Computed values

amorphous InGaZnO4 surface bearing 6.9 OH groups per nm², reaction O-H* + Hf(OtBu)4 → O-Hf(OtBu)3* + tBuOH (Hf(OtBu)4 = tetrakis(tert-butoxo)hafnium), cell footprint 2.33 nm², gas pressure set to 10 Pa / transition-state theory on optB88-vdW//r2SCAN+rVV10 (remark: r2SCAN+rVV10 missed its lab check on sticking probabilities; one patch of a glass that a learned potential made; the slab has a lower form) / log10(k_−1/s⁻¹) for the reverse step at 250 °C: 12.9 / decadic logarithm of the reaction probability per incident molecule at 250 °C: 0.0
Si0.5Ge0.5(100), with OH on each dimer's Si and H on its Ge, on alternate sides of the row, reaction Ge-H* + Ru(tmm)(CO)3 → Ge-Ru(CO)3(tmm·H)* (Ru(tmm)(CO)3 = tricarbonyl(trimethylenemethane)ruthenium), 1.22 nm² cell / r2SCAN+rVV10 (remark: not checked against measurements; one random arrangement of the alloy) / ΔE_rxn (separated reactants → adsorbed products): -1.05 eV
clean Mo(110), reaction Mo(CO)6 → Mo(CO)5* + CO* at a full inhibitor layer of octylphosphonic acid (bound by OctPO3H2 → PC8H18O3* + ½ H2; 5.9 per nm²), less one molecule per cell,, A = 1.54 nm² per cell / r2SCAN+rVV10 (remark: not checked against measurements; other bonds change too; the inhibitors move aside, over an unknown barrier; the reference layer relaxed to a lower form; the top may be a constrained point on the way into the layer) / transition-state energy referenced to the reactants at infinite separation: 3.30 eV / shift of the transition-state energy by the inhibitor, inhibited less uninhibited surface, each at its best site: 8.61 eV
bare Ru(0001), reaction Ru(tmm)(CO)3 → C7H5O3Ru* + H* (by C-H scission; Ru(tmm)(CO)3 = tricarbonyl(trimethylenemethane)ruthenium) at a full inhibitor layer of octylphosphonic acid (bound by OctPO3H2 → PC8H18O3* + ½ H2; 5.7 per nm²), less one molecule per cell,, 1.57 nm² cell, gas at 10 Pa / transition-state theory on rev-vdW-DF2//r2SCAN+rVV10 (remark: not checked against measurements; from a constrained structure, not a true saddle; the reference layer relaxed to a lower form; with estimated vibrations) / activation energy for reaction out of the adsorbed state from the Arrhenius equation at 250 °C: 3.63 eV / base-10 logarithm of the unimolecular rate constant from the adsorbed state in s⁻¹ at 250 °C: -22.5 / decadic logarithm of the reaction probability per incident molecule at 250 °C: -35.9
bare TiN(100) surface, Mo(CO)6 adsorbed on a full inhibitor layer of butylphosphonic acid (bound by BuPO3H2 → PC4H10O3* + ½ H2; 5.6 per nm²), A = 1.78 nm² per cell / r2SCAN+rVV10 (remark: not checked against measurements) / energy of molecular adsorption, with negative values meaning bound: -0.31 eV
amorphous HfO2 with 6.7 OH per nm², diethylzinc adsorbed, 1.19 nm² cell, gas at 10 Pa / transition-state theory on rev-vdW-DF2//r2SCAN+rVV10 (remark: not checked against measurements; one patch of a glass that a learned potential made) / base-10 logarithm of the equilibrium fractional coverage of the intact adsorbate at 250 °C, without reactions: -6.5
hydroxylated wurtzite ZnO(0001) (5.6 bridging OH/nm²), reaction [C6H6N]* + MoCl5 → Cl* + [C6H6N]MoCl4 at a full inhibitor layer of aniline (bound by aniline + OH* → C6H6N* + H2O; 4.9 per nm²), less one molecule per cell,, cell footprint 1.44 nm², gas pressure set to 10 Pa / transition-state theory on rev-vdW-DF2//r2SCAN+rVV10 (remark: not checked against measurements; from a constrained structure, not a true saddle; in the adsorbed product the ligand only bridges to the surface; its electronic state is in doubt; other bonds change too; the polar slab has an unscreened field; the reference layer relaxed to a lower form; with estimated vibrations) / log10(k_−1/s⁻¹) for the reverse step at 400 °C: -5.3
amorphous SiO2 surface bearing 4.1 OH groups per nm², HfCl4 adsorbed on a full inhibitor layer of (dimethylamino)dimethyl(3,3,3-trifluoropropyl)silane (bound by SiMe2(C2H4CF3)(NMe2) + H* → SiC5H10F3* + C2H7N; 2.1 per nm²), A = 1.45 nm² per cell / r2SCAN+rVV10 (remark: one patch of a glass that a learned potential made; the slab has a lower form) / d(Hf_ads–O_surf), shortest: 2.38 Å / height of the precursor's Hf relative to the undisturbed layer's topmost non-H atom: -2.2 Å / Bader charge of the adsorbate: 0.00 e